We ran r2SCAN molecular dynamics on the recoil ejection of Cl from the surface of initially bare Al(110), then modified (added Cl: 4.4 per nm²) (kick along the outward normal to the Cl atom, which has 1 Cl-Al bond to the surface and is outermost, 0.90 nm² cell at 0 K, one trajectory after a recoil of 4.973 eV) and found that its potential energy gained by the system at time 116.24 fs is 4.20 eV. When the recoil ejection of Hf from the surface of bare monoclinic HfO2(-111) (kick 25° from the outward normal at a random open azimuth to the Hf atom, which has 6 Hf-O bonds to the surface and lies 0.91 Å below the highest atom, 1.31 nm² cell at 0 K, one trajectory after a recoil of 28.91 eV) is calculated with r2SCAN molecular dynamics (remark: may be off, as the trajectory didn't conserve energy well), the potential energy gained by the system at time 94.41 fs is 14.78 eV, the potential energy gained by the system at time 120 fs is 15.14 eV, the potential energy gained by the system at time 152.74 fs is 15.74 eV, the potential energy gained by the system at time 186.73 fs is 17.94 eV, the potential energy gained by the system at time 218.57 fs is 18.72 eV and the potential energy gained by the system at time 260.73 fs is 19.95 eV.